{"formula": "As1 B1 In1 P1", "sg": "R3m, no. 160", "xc": "DFT-LDA", "lowest Γ-point phonon frequency excluding acoustic modes (imaginary reported as negative) [1/cm]": 72.86}